First-principles data

formula; symmetry; system; theory; remark; result; measured
TiPd3In; C2/c, monoclinic; -; r2SCAN; -; bulk modulus 163 GPa; -
CaPd2P2; I4/mmm, tetragonal; -; r2SCAN; -; calculated band gap 0.00 eV; band gap = 0 eV (ThCr2Si2 type, a metal, no gap)
CuZn2GaTe4; I-42m, tetragonal; neutral copper monovacancy; r2SCAN+rVV10; -; change of the net moment by a vacancy 0.00 μB; -
BiMoO4; P2/c; -; r2SCAN; -; magnetic moment 0.00 μB per atom; -
AgAlTe2; I-42d; Be on Al's site; a hydrogen-like model (on r2SCAN+rVV10's band mass); a hydrogen-like estimate; "defect's deepest level, from the nearer band edge 0.07 eV; defect's acceptor level, above the valence-band top 0.07 eV"; -
Nb4Al2C; Fd-3m, cubic; -; r2SCAN; -; "density 6.76 g/cm³; energy above competing phases 67 meV/atom; cohesive energy 6.22 eV/atom; states at Fermi level 0.29 per eV per atom"; -
HoSeBr; Pmmn; interstitial N; r2SCAN+rVV10, against HSE06's band edges; 4f levels left out; "defect's donor level, below the conduction-band bottom 2.68 eV; defect's acceptor level, above the valence-band top 1.10 eV; defect's deepest level, from the nearer band edge 1.10 eV"; -
Ba15Cu32SnO32; I-4m2, tetragonal; (101) slab; r2SCAN; -; surface energy 0.75 J/m²; -
Fe5Zn3; Cmmm; -; r2SCAN; -; bulk modulus 144 GPa; -
Co4Ni; I4/m; -; r2SCAN; -; formation energy 0.01 eV per atom; -
TlTmS2; R-3m, rhombohedral; -; r2SCAN+rVV10; 4f moments left out; magnetic moment 0.00 μB per atom; -
TmNbSi; P4/nmm; -; r2SCAN; -; formation energy -0.72 eV per atom; -
RuMo2Se4; P-1, triclinic; -; HSE06; -; "calculated least direct gap 0.86 eV; calculated band gap with spin-orbit coupling 0.80 eV"; RuMo2Se4 (Chevrel phase, R-3): band gap = 1.3 eV
NaCl-type InP; -; -; r2SCAN; -; "density 5.84 g/cm³; energy above competing phases 277 meV/atom; cohesive energy 2.99 eV/atom; states at Fermi level 0.56 per eV per atom"; "InP (F-43m): cohesive energy = 3.36 eV per atom (atomisation enthalpy); InP (zinc-blende, F-43m): density = 4.791 g/cm³ (300 K, X-ray density from lattice constant)"
ordered Mg0.4Cd0.6Se; Cmc2_1, orthorhombic; neutral selenium monovacancy, Se-rich conditions; r2SCAN+rVV10; -; formation energy 2.96 eV; -
CuGeSiP3; Cm, monoclinic; -; LDA; -; magnetic moment 0.00 μB per atom; -